According to r²SCAN, a Ga atom (bonded to 4 O; 3.27 Å from the defect) at interstitial H (charge -1; as H on metal; nearest metals Ga at 1.6 Å, Ga at 2.7 Å, Zn at 3.0 Å, Zn at 3.0 Å and Ga at 3.1 Å) in amorphous oxide of Ga and Zn in the atomic ratio 2:1 (remark: such values missed their lab check; a learned potential made the glass; usually not the lowest form at this charge) has a C_Q(⁷¹Ga) of 13.1 MHz and an electric field gradient asymmetry parameter of 0.79.
At the r2SCAN with semicore states level, a Ga atom (bonded to 5 O at 1.86 to 2.04 Å) in non-crystalline Ga2O3 (defect-free, quenched sample 8) (remark: such values missed their lab check; a learned potential made the glass; the sign means little, as η is near 1) shows a C_Q(⁷¹Ga) of -9.2 MHz.
At the HSE06 on r2SCAN geometries level, a Ga atom (bonded to 4 O; 2.98 Å from the defect) at interstitial H (charge -1; as H on metal; nearest metals Zn at 1.6 Å, Ga at 1.7 Å, Ga at 3.0 Å, Ga at 3.1 Å and Ga at 3.6 Å) in amorphous oxide of Ga and Zn in the atomic ratio 5:1 (remark: such values missed their lab check; a learned potential made the glass; usually not the lowest form at this charge; the sign means little, as η is near 1) shows a C_Q(⁷¹Ga) of -19.8 MHz.
According to HSE06 on r2SCAN geometries, a Ga atom (bonded to 4 O; to 5 O without the defect; 2.27 Å from the defect) at an O vacancy (charge +2; the missing O was bonded to 4 Ga; nearest metals Ga at 2.1 Å, Ga at 2.3 Å, Ga at 2.4 Å, Ga at 2.7 Å and Ga at 3.1 Å) in amorphous In-Ga oxide (In:Ga = 1:5) (remark: such values missed their lab check; a learned potential made the glass; includes a lasting rearrangement of the glass) has a C_Q(⁷¹Ga) of -17.3 MHz.